Simulation summary

beta-trisilicon tetranitride, P on the Si site paired with C on the N site, S = 1/2 center of charge +1 and roughly Cs symmetry, on the N site coordinated by 3 Si at 1.73 Å on average | DD-PBE0 on HSE06 geometries | net spin on all the C atoms 0.71 electrons | net spin on all the N atoms 0.24 electrons | net spin on all the P atoms 0.03 electrons | net spin on all the Si atoms 0.03 electrons
polar orthorhombic (Pca21) Hf0.5Zr0.5O2 with uncompensated vacancies on 1.56% of the O sites, (001) film at -2% biaxial strain, one quasi-random Hf16Zr16O63 cell, single domain, axis 1 the long one and 3 along the polarization as counted from fluorite | LDA (remark: not checked against measurements) | piezoelectric constant e33 -1.26 C/m² | piezoelectric constant e31 -0.68 C/m² | piezoelectric constant e32 -1.60 C/m² | piezoelectric constant e15 0.01 C/m² | piezoelectric constant e24 0.89 C/m²